CHNH2 on (131)-oriented C54 TiSi2 with a mixed Si/Ti terminating layer (crystal axes chosen so that a < b < c) by rev-vdW-DF2 -> smallest bond length between C of the adsorbate and Si of the surface 1.86 Å, smallest bond length between C of the adsorbate and Ti of the surface 2.22 Å, smallest bond length between N of the adsorbate and Ti of the surface 2.17 Å, C-H bond length of the adsorbed species 1.12 Å, C-N bond length of the adsorbed species 1.46 Å, N-H bond length of the adsorbed species 1.02 Å
SiCl3CH2CHCH2(ads) on CoSi2(111) with Si termination by rev-vdW-DF2 -> smallest bond length between C of the adsorbate and Si of the surface 1.97 Å, largest C-C bond length inside the adsorbate 1.57 Å, C-Si bond length of the adsorbed species 1.88 Å, Si-Cl bond length of the adsorbed species 2.06 Å
C2H5 adsorbed on the (110) facet of tetragonal-phase MoSi2 terminated by molybdenum and silicon by rev-vdW-DF2 -> smallest bond length between C of the adsorbate and Si of the surface 1.94 Å, maximum C-H bond length within the adsorbate 1.13 Å, C–C bond length in the adsorbate 1.53 Å
CH3NHCH2CH2 adsorbed on the Ni/Si-terminated NiSi(111) surface by rev-vdW-DF2 -> smallest bond length between C of the adsorbate and Si of the surface 1.92 Å, smallest bond length between N of the adsorbate and Si of the surface 2.03 Å, C–C bond length in the adsorbate 1.53 Å, maximum C-N bond length within the adsorbate 1.51 Å
W(CH2)(CH3)5 on Si-terminated tetragonal WSi2(112) by rev-vdW-DF2 (remark: some starts fell apart, so it may be short-lived) -> smallest bond length between C of the adsorbate and Si of the surface 1.89 Å, maximum W-C bond length within the adsorbate 2.19 Å
c-[C(CH2CH3)(SiI3)CHCHCHCH] adsorbed on NiSi2(111) with Si termination by rev-vdW-DF2 -> smallest bond length between C of the adsorbate and Si of the surface 1.98 Å, largest C-C bond length inside the adsorbate 1.58 Å, C-Si bond length of the adsorbed species 1.94 Å, maximum Si-I bond length within the adsorbate 2.49 Å